r2SCAN+rVV10 run on RbTbO2 in R-3m, No. 166, (10-17) slab finished: surface energy σ = 0.82 J/m^2
r2SCAN+rVV10 run on Hg2GeSe4 in I-4 finished: ΔHf = -0.29 eV/atom
the RPA on the volume (on r2SCAN's orbitals) run on SrSi7N10 in Pc finished: RPA equilibrium volume = 11.87 A^3/atom
r²SCAN run on Fe2Co2Al7 in R-3m finished: K0 = 109 GPa
r²SCAN run on CaCu3Rh4O12 in Im-3, No. 204 finished: ε at σ_max in tension = 28 %, theoretical tensile strength σ_max in the cubic [001] direction = 24.7 GPa
r2SCAN+rVV10 run on Ag2SnF7 in C2/c, No. 15 finished: K0 = 58 GPa
r2SCAN+U run on Sr2Cu(BO3)2 in P21/c, No. 14 finished: ΔHf = -2.70 eV/atom
G0W0@r2SCAN+U run on MgMo2O4 in Fd-3m, start: r²SCAN+U finished: Eg (G₀W₀ on r²SCAN+U) = 3.29 eV, smallest direct QP gap between same-spin bands from one-shot GW on r2SCAN+U = 3.29 eV, conduction band edge spin splitting (G0W0 on r2SCAN+U) = 0.00 eV, VBM spin splitting from G0W0 with an r2SCAN+U starting point = 0.00 eV
r²SCAN run on Ti4PdZn in P4/mmm, No. 123, (110) slab finished: surface energy σ = 2.10 J/m^2
r²SCAN run on ZrTa3N6 in P21/m, No. 11 finished: volume = 11.0 A^3/atom
r²SCAN run on SrPd2Bi2 in P21/m, No. 11, (010) slab (remark: perhaps lowered by a distortion) finished: surface energy σ = 0.62 J/m^2
a learned potential, quasi-harmonic to first order, on a structure that the potential relaxed and DFT didn't run on corundum-type titanium sesquioxide finished: linear thermal expansion coefficient αc at 300 K calculated with a machine learning interatomic potential = 12.5 ×10⁻⁶ K⁻¹; vs experiment: linear thermal expansion coefficient 26 10⁻⁶/K (along c, 283 to 333 K)
r²SCAN run on BaAl2C2 in P-3m1, No. 164 finished: magnetic moment = 0.00 μ_B/atom
r2SCAN+rVV10 run on γ-diindium triselenide in P61, No. 169 finished: ΔHf = -0.67 eV/atom; vs experiment: In2Se3 (SOL-A): formation enthalpy -78 kcal/mol (298 K)
r²SCAN run on K3HSe2O8 (tripotassium hydrogen diselenate) in C2/c, No. 15 finished: ΔHf = -1.38 eV/atom
r²SCAN run on antiperovskite Ca3SbN finished: modulus of rigidity (G) = 54 GPa, E-modulus = 126 GPa
r²SCAN run on TiVW2 in Fm-3m, (221) surface finished: surface energy σ = 2.96 J/m^2
HSE run on RbScO2 in P63/mmc finished: theoretical band-gap energy = 5.09 eV
r²SCAN run on TaAlB in Cmcm, No. 63 finished: ΔHf = -0.55 eV/atom
HSE run on Cr8O21 in P-1, No. 2 finished: theoretical direct band gap = 2.59 eV
HSE run on Li2SiSe3 in Cmc21 finished: theoretical band-gap energy = 3.28 eV
r2SCAN+U run on LiLa2FeO6 in R-3 finished: K0 = 128 GPa
r²SCAN run on Ti5B6 in Cmmm finished: theoretical band-gap energy = 0.00 eV
rev-vdW-DF2 run on Nb2Te in P4/nmm finished: ΔHf = -0.27 eV/atom